Calculated properties

At the DD-RSH-CAM level, Co on Si's site in zinc-blende GeSi [F-43m] (remark: may be too deep; unreliable, as a larger cell changes the relaxation energy greatly; this method missed its lab check on levels) shows a mean phonon energy (electron capture at charge 0) of 32 meV.

According to r2SCAN with HSE06 band edges, the platinum interstitial in GaAs (remark: a lower state may be missing; unreliable, as a larger cell changes the relaxation energy greatly) has a mean phonon energy (electron capture at charge +1) of 20 meV.

According to r2SCAN+rVV10 with HSE06 band edges, a molybdenum atom occupying an aluminum lattice site in AlSb (remark: unreliable, as a larger cell changes the relaxation energy greatly) has a mean phonon energy (electron capture at charge +1) of 25 meV.

At the DD-RSH-CAM level, chromium at a substitutional site in Si (remark: may be too deep; unreliable, as a larger cell changes the relaxation energy greatly; this method missed its lab check on levels) shows a mean phonon energy (hole capture at charge -1) of 30 meV.

According to r2SCAN with HSE06 band edges, cobalt at a substitutional site in Ge (remark: an unsure finite-size correction; unreliable, as a larger cell changes the relaxation energy greatly; this method missed its lab check on levels) has a mean phonon energy (electron capture at charge 0) of 23 meV.

At the r2SCAN with HSE06 band edges level, a ruthenium atom occupying a boron lattice site in cubic BAs (remark: unreliable, as a larger cell changes the relaxation energy greatly) shows a mean phonon energy (hole capture at charge 0) of 32 meV.

At the HSE06 level, a tungsten atom occupying a cadmium lattice site in wurtzite CdSe (remark: unreliable, as a larger cell changes the relaxation energy greatly) shows a mean phonon energy (hole capture at charge +1) of 22 meV.

At the HSE06 level, F on Se's site in 2H-WSe2 [P63/mmc] (remark: unreliable, as a larger cell changes the relaxation energy greatly; this method missed its lab check on levels) shows a mean phonon energy (electron capture at charge +1) of 20 meV.

At the HSE06 level, the tantalum interstitial in tetragonal SnO (remark: an unsure finite-size correction; a lower state may be missing; a charge may not be stable; unreliable, as a larger cell changes the relaxation energy greatly; this method missed its lab check on levels) shows a mean phonon energy (hole capture at charge +1) of 39 meV.

At the DD-RSH-CAM level, a tin atom occupying a phosphorus lattice site in zincblende BP (remark: unreliable, as a larger cell changes the relaxation energy greatly; this method missed its lab check on levels) shows a mean phonon energy (electron capture at charge 0) of 87 meV.

At the DD-RSH-CAM level, Ta on Ge's site in α-GeSe [Pnma] (remark: a charge may not be stable; unreliable, as a larger cell changes the relaxation energy greatly) shows a mean phonon energy (electron capture at charge +1) of 10 meV.

According to r2SCAN with HSE06 band edges, a cobalt atom occupying a silicon lattice site in ordered Ge0.25Si0.75 [P-4m2, #115] (an ordered alloy, on the 1c site with 4 Si neighbours at a mean 2.36 Å) (remark: unreliable, as a larger cell changes the relaxation energy greatly; this method missed its lab check on levels) has a mean phonon energy (electron capture at charge +1) of 28 meV.

At the r2SCAN+rVV10 with HSE06 band edges level, a rhodium atom occupying an indium lattice site in InP (remark: unreliable, as a larger cell changes the relaxation energy greatly) shows a mean phonon energy (electron capture at charge +1) of 23 meV.